DFT results

With HSE06 on r2SCAN geometries, we obtain for an O atom (bonded to 1 In, 1 Ga and 2 Zn; 3.36 Å from the defect) at an O vacancy holding two H (charge +2; as one H on metal and a hydroxyl; the missing O was bonded to 1 Ga and 2 Zn; nearest metals Ga at 1.8 Å, Zn at 2.5 Å, Zn at 2.8 Å, In at 3.1 Å and Ga at 3.7 Å) in reduced-density amorphous InGaZnO4 (ρ = 4.75 g cm⁻³) (remark: such values missed their lab check; a learned potential made the glass) a C_Q (e²qQ/h) of ¹⁷O of 3.09 MHz.